Calculated properties

We ran rSCAN on a two-dimensional crystal of MoWTe4 and found that its DOS within ~0.4 eV of EF is 0.203 states/eV per atom. When PbSnSi4C5Ge [Pm, No. 6] is calculated with AM05 (remark: doubtful), the DOS within ~0.4 eV of EF is 0.132 states/eV per atom. We ran PBE+D3(BJ) on In substituting for V in WVS4 [P-6m2] (1 in 4) and found that its DOS within ~0.4 eV of EF is 0.399 states/eV per atom, its electron spin polarization in an energy window around EF is 11.96 %, its M_tot per cell is 1.263 μ_B and its highest spin moment of any atom is 0.391 μ_B. We ran DFT-PBEsol on a neutral missing Al atom in AlLa6Mg [P4/mmm, No. 123] (32-atom cell) and found that its DOS within ~0.4 eV of EF is 1.359 states/eV per atom.